Relaxed structures from a DFT study of interstitial O near the interface of amorphous Al2O3 on amorphous InGaZn4O7

They can include metastable forms and reference structures, such as a clean host or a free molecule. Learned potentials proposed many of the starting structures, and made any amorphous part.

A periodic cell (Al104Ga22In22O311Zn88, charge -2), relaxed in HSE06:
547
Lattice="11 11 0 -11 11 0 0 0 25.5228" pbc="T T T"
Zn 3.577 4.406 0.033
Al 3.626 12.349 0.033
Al -7.378 12.354 -0.002
Zn 3.575 15.385 0.043
Zn 0.56 1.344 0.184
O -2.425 7.773 0.174
Zn 0.561 12.342 0.182
O -5.481 14.878 0.154
O 5.522 14.876 0.177
O -2.434 18.757 0.16
Al -0.307 4.605 0.338
Al -0.309 15.587 0.317
Zn 2.248 17.963 0.342
Zn 2.244 6.986 0.356
Zn -0.472 7.922 0.431
Zn -5.907 8.632 0.362
Zn 5.093 8.638 0.351
Zn -0.477 18.898 0.43
Ga -4.35 11.503 0.499
Ga 6.659 11.499 0.486
O -3.98 9.738 0.563
O 7.013 9.729 0.554
In -3.42 16.824 0.643
In -3.415 5.835 0.671
O -7.795 8.839 0.758
O 3.207 8.847 0.761
O 2.998 5.624 1.416
O -4.988 7.206 1.423
O 6.008 7.201 1.403
Zn -2.377 13.292 1.427
Zn 8.627 13.292 1.428
O 2.995 16.613 1.421
O -7.045 12.851 1.667
O 3.96 12.859 1.691
O -0.559 1.55 1.825
O -0.564 12.549 1.822
O -3.236 14.98 2.042
O -3.225 3.983 2.058
O -0.129 4.491 2.119
O 0.87 7.608 2.089
In 7.743 8.449 2.092
In -3.25 8.461 2.102
O -4.129 12.361 2.106
O 6.879 12.353 2.096
O -0.135 15.478 2.1
O 0.861 18.596 2.086
In -5.289 14.191 2.255
In 5.721 14.188 2.271
Zn 4.467 6.524 2.375
Zn 4.46 17.517 2.379
O -2.343 6.592 2.549
O -2.355 17.579 2.532
Zn 1.371 5.71 2.57
Zn -8.64 8.905 2.595
Zn 2.368 8.91 2.604
Zn 1.356 16.703 2.561
Zn -0.265 10.896 2.81
Zn 10.741 10.882 2.803
O -1.464 9.366 2.935
O -9.313 10.691 2.943
O -1.474 20.357 2.931
O 1.684 10.688 3.011
Ga -7.951 11.954 3.024
Ga 3.052 11.96 3.044
Zn 0.337 2.792 3.145
Zn 0.327 13.796 3.143
O 4.853 4.867 3.298
O 4.846 15.859 3.306
Zn -0.519 7.694 3.533
Zn -0.527 18.687 3.525
In -2.061 4.824 3.635
O -7.217 7.913 3.608
O 3.787 7.912 3.61
O -4.05 9.585 3.622
O 6.943 9.571 3.616
In -2.086 15.819 3.628
O 2.18 2.445 3.776
O -6.607 11.019 3.834
O 4.401 11.014 3.835
Zn 6.311 11.636 3.848
O 2.173 13.454 3.773
Zn -4.708 11.65 3.861
O -5.439 13.549 4.35
O 5.592 13.524 4.345
O 1.959 5.457 4.439
Zn -5.712 8.923 4.431
Zn 5.283 8.926 4.439
O 1.933 16.474 4.441
In 3.428 3.843 4.645
Ga -2.372 10.008 4.579
Ga 8.624 9.99 4.576
O -0.798 3.383 4.674
O -0.821 14.381 4.662
In 3.39 14.871 4.657
Zn -5.26 5.695 4.826
O -0.738 11.149 4.788
O 10.25 11.148 4.768
Zn -5.264 16.688 4.833
O 0.9 8.355 4.859
O 0.875 19.359 4.857
O -1.036 6.285 5.011
O -1.066 17.282 4.997
Zn 2.595 7.312 5.066
Zn 2.577 18.34 5.063
O -3.424 5.022 5.269
Zn -10.094 10.274 5.344
Zn 0.964 10.284 5.272
O -3.438 16.001 5.278
O -3.332 11.424 5.351
O 7.663 11.396 5.359
O 6.311 7.349 5.547
O -4.688 7.352 5.549
In 0.382 4.82 5.726
O -2.094 8.603 5.734
Zn -6.779 11.426 5.728
Zn 4.261 11.462 5.719
In 0.352 15.813 5.72
O -2.111 19.597 5.749
Ga -2.913 6.854 5.897
Zn -1.599 12.535 5.948
Zn 9.404 12.544 5.914
Ga -2.919 17.84 5.901
O -6.363 15.612 6.09
O 4.65 15.603 6.072
O -5.892 9.735 6.177
O 5.082 9.729 6.194
O -8.621 11.196 6.207
O 2.408 11.21 6.186
In -4.564 14.191 6.204
In 6.441 14.208 6.174
O 1.805 3.583 6.648
In -0.297 7.903 6.595
O 1.774 14.551 6.612
In -0.315 18.88 6.592
O 3.236 7.725 6.833
O 3.203 18.783 6.827
Zn -4.385 10.821 6.909
Zn 6.626 10.786 6.92
Zn 1.52 1.655 7.032
O -5.662 12.448 6.994
O 5.374 12.445 7.009
Zn 1.509 12.642 7.015
O 8.181 13.454 7.131
Zn -5.724 8.136 7.237
Zn 5.318 8.126 7.243
O -2.823 13.438 7.178
O 0.547 6.144 7.416
O 0.721 9.472 7.418
Zn 2.776 9.582 7.433
O 0.501 17.125 7.404
O 0.64 20.5 7.395
Zn -8.302 9.592 7.508
O -0.316 1.482 7.558
O -0.311 12.453 7.587
O -2.272 6.918 7.708
O -2.295 17.887 7.714
Zn 4.687 5.105 7.977
Zn 4.691 16.094 7.982
Zn 2.324 6.77 8.216
O -4.746 15.032 8.204
O 6.271 15.042 8.182
Zn 2.309 17.766 8.189
O -4.279 9.661 8.442
Zn -1.294 2.859 8.539
Ga 1.984 3.821 8.514
O 5.596 6.745 8.536
O -5.402 6.764 8.537
O 6.751 9.625 8.457
Ga 1.954 14.829 8.487
Zn 0.036 10.813 8.619
Zn -6.743 12.186 8.594
Zn 4.247 12.178 8.571
Zn -1.28 13.834 8.597
Zn -0.035 21.838 8.614
O -8.458 13.088 8.822
O 2.548 13.101 8.832
Zn 7.007 13.365 8.797
Zn -3.695 5.616 8.85
O -7.191 10.308 8.942
O 3.836 10.294 8.906
Zn -3.983 13.391 8.872
O 3.065 16.144 8.921
Zn -3.692 16.605 8.878
Zn -0.732 5.709 8.973
Zn -0.761 16.681 8.992
O 3.107 5.123 9.083
In -2.762 8.491 9.123
In 8.321 8.484 9.142
O -2.194 4.465 9.338
O 0.414 3.986 9.423
O 0.381 14.969 9.409
O -2.227 15.432 9.409
O -1.512 10.071 9.633
O 9.454 10.128 9.683
O 2.372 7.721 9.835
O 2.236 18.798 9.762
O -5.296 12.373 9.942
O 5.695 12.413 9.922
Zn -5.34 10.203 10.111
Zn 5.711 10.239 10.112
O -2.408 13 10.129
O 8.568 13.042 10.074
O 1.165 10.926 10.224
O -9.881 10.951 10.176
O -0.5 7.1 10.288
O -0.593 18.118 10.267
O -3.473 7.046 10.408
Zn -5.536 7.196 10.427
Zn 5.517 7.249 10.405
O -3.476 18.079 10.416
In -8.199 9.584 10.702
In 2.853 9.588 10.67
Ga -2.457 11.296 10.784
Ga 8.565 11.379 10.848
In -8.903 12.661 10.913
In 2.176 12.664 10.909
Ga 1.074 18.239 11.043
Ga -2.555 3.67 11.114
Ga 1.148 7.213 11.076
O -6.286 8.798 11.24
O 4.767 8.826 11.233
Ga -2.56 14.652 11.201
Zn 3.5 5.036 11.269
Zn -0.245 9.792 11.272
O -3.809 10.271 11.337
O -7.338 14.129 11.299
Zn 0.427 4.386 11.393
O 7.155 10.438 11.419
Ga -5.617 13.423 11.438
Ga 5.412 13.497 11.377
O 3.7 14.155 11.403
O -4.386 14.848 11.417
O 6.633 14.897 11.378
Zn 0.391 15.376 11.417
Zn -0.24 20.935 11.358
Zn -2.011 6.934 11.71
O -1.382 4.925 11.843
O 3.523 11.298 11.75
Zn -2.044 17.963 11.772
O -7.755 11.243 11.902
O -1.394 15.935 11.919
O -5.991 6.142 12.04
O 4.944 6.122 11.96
O 1.224 8.781 12.022
Zn 3.481 15.979 12.028
O 1.175 19.794 12.017
O 1.747 5.735 12.071
O -1.208 11.231 12.133
O 9.843 11.443 12.143
O 0.72 13.574 12.066
O 1.631 16.772 12.065
O 0.763 2.656 12.163
O -1.59 8.612 12.631
O -1.585 19.71 12.622
Zn -4.461 5.301 12.833
Zn -4.524 16.29 12.813
O -2.49 2.621 12.889
Ga -0.736 12.761 12.934
O -2.393 13.583 12.904
Zn -6.317 7.842 13.042
Zn 4.733 7.844 12.987
Ga -0.76 1.97 13.116
Zn -3.24 9.589 13.06
Zn 7.739 9.578 13.051
O -5.613 12.585 13.069
O 5.641 12.666 13.14
Al -7.005 11.503 13.444
Al 4.12 11.546 13.358
O -2.941 6.259 13.634
O -3.01 17.346 13.551
Zn 0.024 8.598 13.679
Zn 0.038 19.685 13.706
Zn -1.275 5.326 13.798
O 3.005 7.57 13.884
Zn -1.197 16.424 13.861
O 2.936 18.48 13.898
Al 2.074 6.056 14.044
Zn 1.644 2.717 14.149
O -4.649 8.302 14.133
O 6.299 8.35 14.124
Ga 7.185 13.405 14.128
Zn 1.636 13.835 14.138
O 3.128 15.592 14.076
Al 1.852 16.948 14.119
O 2.855 4.414 14.236
O 0.285 6.7 14.241
O 3.145 12.679 14.161
Zn -6.481 14.035 14.206
Zn 4.431 14.15 14.2
O -6.768 9.935 14.33
O 4.215 10.036 14.314
O 0.56 15.506 14.317
O -0.386 3.801 14.393
O -4.675 15.106 14.443
O 6.323 15.063 14.383
O 0.228 17.927 14.441
O 0.203 1.32 14.47
O 0.047 12.541 14.531
O -7.842 12.582 14.487
O 7.206 10.639 14.634
Ga -3.092 14.093 14.557
O 1.214 9.766 14.727
O -3.738 10.576 14.688
O -9.708 9.721 14.834
Al -8.156 8.886 14.937
Al 2.818 9 14.902
Al -3.378 7.348 14.983
Al -3.452 18.341 14.968
O -1.785 15.129 15.194
Al -5.211 9.75 15.263
Al 5.754 9.786 15.265
Al 0.391 11.152 15.524
Al -10.587 11.055 15.583
O -1.926 7.942 15.813
O 7.851 12.874 15.786
O -2.123 18.981 15.916
O 4.387 5.719 16.04
O 1.874 6.004 15.988
O -1.23 10.532 16.015
O 9.758 10.473 15.975
Al -2.863 11.193 16.035
Al 8.145 11.16 15.995
O -3.147 12.896 15.981
Al -0.133 14.962 15.957
Al -0.2 3.817 16.11
Al 3.019 4.441 16.139
Al 0.251 6.726 16.056
Al -5.081 15.8 16.123
Al 6.016 15.778 16.078
O 4.517 16.729 16.102
O 2.005 17.037 16.065
O -6.372 14.261 16.218
O 1.775 14.323 16.174
O 4.707 14.251 16.185
Al 3.158 15.462 16.2
Al 0.393 17.755 16.216
O 1.529 3.298 16.283
O -3.986 6.356 16.294
O -4.107 17.346 16.253
O 3.156 8.488 16.541
O -0.874 5.471 16.589
O -7.796 8.461 16.606
O -5.68 11.155 16.579
O 5.333 11.193 16.557
O -4.722 8.867 16.734
O 6.215 8.878 16.717
O -0.695 16.571 16.843
Al -1.195 9.032 16.945
O -3.56 4.14 17.025
O 0.378 8.222 17.035
O 1.123 11.536 16.977
Al -1.251 20.008 16.976
O -10.086 11.567 17.109
Al -6.207 12.752 17.113
O 0.376 19.293 17.104
O -1.103 2.906 17.243
Al 4.843 12.791 17.173
O -3.672 15.144 17.156
O -0.389 13.855 17.285
Al 3.525 6.505 17.417
Al 3.549 17.536 17.425
Al 1.618 2.034 17.541
Al -2.461 5.428 17.514
Al 1.474 13.15 17.483
Al 8.01 13.533 17.526
Al -2.398 16.381 17.469
O 7.734 10.957 17.73
Al -3.263 13.496 17.671
Al 6.463 7.465 17.809
Al 1.951 8.715 17.804
O -3.294 10.969 17.772
O 3.1 4.75 17.943
Al -4.538 7.484 17.854
O 3.274 12.623 17.943
Al 1.968 19.716 17.85
Al -4.942 10.224 17.992
Al 6.052 10.235 17.965
O -7.728 12.552 17.982
O 3.204 15.771 17.992
O 6.216 13.317 18.244
O -4.935 13.279 18.31
O -5.957 6.649 18.506
O 5.037 6.603 18.453
O -3.191 6.62 18.623
O 2.432 7.245 18.611
O -3.194 17.573 18.573
O 2.433 18.24 18.633
O -1.465 9.449 18.66
O -1.483 20.444 18.691
O 1.105 2.976 18.941
O -8.786 10.07 18.892
O 2.204 10.058 18.865
O -2.087 12.915 18.892
Al -0.65 14.123 19.038
O -1.81 15.525 19.044
Al -0.784 3.097 19.09
O -1.806 4.593 19.084
O -4.908 8.849 19.147
O 6.057 8.842 19.117
O 8.835 12.883 19.063
O 1.291 13.929 19.098
Al 8.948 11.125 19.239
Al -2.031 11.154 19.208
Al 3.268 11.426 19.213
O -5.945 11.091 19.349
O 5.042 11.125 19.3
Al -7.687 11.371 19.298
Al 2.505 4.209 19.481
Al 2.592 15.178 19.508
Al 5.799 14.103 19.744
Al -5.347 14.122 19.783
O -4.51 4.703 20.071
O 1.153 5.319 20.078
Al -5.779 5.938 20.104
Al 5.21 5.956 20.085
Al -0.98 8.513 20.062
O -7.119 14.108 20.142
O 4.026 14.123 20.146
O -4.568 15.682 20.068
O 1.183 16.316 20.073
Al -2.764 16.595 20.102
Al -0.967 19.495 20.065
Al -2.777 5.628 20.154
O 0.743 8.424 20.181
O 0.755 19.424 20.204
Al 2.044 6.992 20.327
O -0.325 11.27 20.264
O 10.684 11.262 20.295
Al 2.05 17.967 20.337
Al 1.189 10.163 20.429
O -1.613 6.992 20.482
Al -9.821 10.162 20.462
O -1.618 17.973 20.454
O 3.588 5.593 20.638
Al -5.916 8.643 20.586
Al 5.064 8.659 20.568
O 7.763 10.831 20.562
O -3.214 10.92 20.553
O 3.61 16.581 20.669
Al 6.093 11.336 20.787
O -8.556 11.441 20.844
Al -4.899 11.354 20.848
O 2.449 11.438 20.8
O -0.467 3.048 20.942
O -0.474 14.043 20.918
O -7.643 8.332 20.988
O 3.336 8.342 20.978
O -5.117 7.158 21.226
O 5.86 7.172 21.204
O 5.959 13.047 21.163
O -5.164 13.061 21.178
Al 0.581 4.373 21.42
Al 0.606 15.349 21.392
O -1.503 9.202 21.628
O -1.493 20.178 21.636
Al -0.257 1.448 21.674
O -5.664 9.994 21.676
O 5.323 10.006 21.654
Al -0.238 12.454 21.655
Al -6.817 13.636 21.889
Al 4.315 13.627 21.862
O -2.606 5.554 22.028
O -2.616 16.536 21.993
O 2.197 3.766 22.058
O 1.853 6.651 22.135
O 2.212 14.772 22.052
O 1.867 17.643 22.144
Al -1.958 7.308 22.189
Al -2.573 10.53 22.216
Al 8.412 10.496 22.226
Al -1.966 18.289 22.167
O -10.057 10.09 22.401
O 0.948 10.096 22.368
Al 3.29 5.352 22.506
O 9.237 12.138 22.529
O -1.738 12.159 22.539
Al 3.302 16.331 22.515
Al -8.669 11.328 22.635
Al 2.362 11.339 22.578
Al -7.993 8.057 22.749
Al 2.996 8.077 22.743
O -7.065 12.157 22.835
O 3.981 12.153 22.781
O -6.295 15.086 22.828
O 4.741 15.073 22.843
O 1.051 1.645 22.947
O 1.078 12.636 22.926
O -0.191 15.806 22.939
O -0.196 4.818 22.967
O -3.344 7.916 23.035
O 7.649 7.914 23.012
O -4.139 11.335 23.008
Al -5.005 7.21 23.1
Al 5.984 7.217 23.08
O 6.863 11.303 23.052
O -6.767 6.817 23.191
O 4.22 6.831 23.169
Al -2.033 4.594 23.347
O -0.546 7.512 23.262
Al -2.025 15.583 23.312
O -0.557 18.483 23.256
Al -0.373 9.323 23.37
Al -5.919 10.563 23.389
Al 5.092 10.581 23.375
O -3.436 14.385 23.392
O 7.573 14.385 23.414
Al -0.381 20.295 23.378
O -7.722 9.828 23.478
O 3.271 9.853 23.474
Al 0.834 6.374 23.647
Al -3.084 12.671 23.558
Al 7.908 12.661 23.556
Al 0.83 17.353 23.635
Al 1.627 3.295 23.78
Al 1.654 14.277 23.762
O 8.981 9.94 23.887
O -2.022 9.96 23.881
Al -4.952 15.215 23.993
Al 6.06 15.215 24.024
O 2.279 5.112 24.086
O -5.226 8.868 24.09
O 5.765 8.864 24.074
O 2.291 16.095 24.094
O -4.446 5.874 24.236
O 1.947 7.882 24.208
O -4.463 16.874 24.209
O 1.943 18.867 24.207
Al -3.283 8.901 24.548
Al 7.709 8.889 24.538
O 3.015 13.737 24.764
O -8.003 13.761 24.771
Al -8.878 9.56 24.985
Al 2.129 9.581 24.988
O 0.386 3.179 25.109
O -1.914 4.762 25.124
O 0.308 9.546 25.08
O -5.943 11.407 25.082
O 5.053 11.408 25.085
O 0.397 14.165 25.087
O -1.915 15.748 25.096
O 0.302 20.52 25.09
O -2.977 12.484 25.279
O 8.036 12.482 25.278
O 0.35 6.169 25.415
O -8.826 11.329 25.41
O 0.35 17.151 25.405
O 2.18 11.326 25.482
